crystal & space group & case & theory & remark & calculated bandgap energy [eV] & experimental value \\
\hline
HgGaCl4 & P-1 & at 2 GPa & GW (G₀W₀@r²SCAN) & - & 4.87 & - \\
MoSn$_4$S$_8$Se$_2$ & P3m1 & - & HSE06 & - & 0.00 & - \\
Pb3Si3N8 & P-6 & +1.6% biaxial strain in the (0001) plane & MS1 & - & 0.22 & - \\
inverse perovskite Ca$_3$SnO & - & biaxial ε$_∥$ = -0.75%, (110) plane & HSE06 & - & 0.39 & - \\
Rb$_2$NaNF$_6$ & Fm$\bar{3}$m & - & HSE06 & - & 4.25 & - \\
chromium sulfur bromide & Pmmn & - & PBEsol+DMFT & - & 1.19 & band gap 1.5 eV (FeOCl type, electronic gap, approximate) \\
BaZnGa$_2$Al & I$\bar{4}$m2 & - & HSE06 & - & 0.00 & - \\
alpha-CO & P213 & -3.6% uniaxial strain along [001], other dimensions held & r²SCAN+D4 & doubtful: the cells may differ in a second way, such as a distortion that only some of them made, so their differences needn't come from the stated change & 6.30 & - \\
GaSc$_3$N$_3$As & P3m1 & - & PBEsol+SOC & - & 0.00 & - \\
Mn$_5$Pd & P$\bar{3}$m1 & lattice parameters set to Co$_5$Pd values & HISS & - & 0.00 & - \\
Lu$_2$AsO$_2$ & I4/mmm & - & HSEsol & - & 0.00 & - \\
Ga$_4$B$_3$N$_6$P & R3m & - & N12 & - & 1.13 & - \\
MgHgSn$_2$O$_6$ & R3 & - & mBJ & - & 2.73 & - \\
C$_4$H$_{15}$B$_{11}$Br$_6$Si & P$\bar{1}$ & - & PBEsol+D3(BJ) & - & 3.72 & - \\
HfPt$_8$ & I4/mmm & - & LDA & - & 0.00 & - \\
Ti2NbCu12 & I4/m & at 10 GPa & HSE06 & - & 0.00 & - \\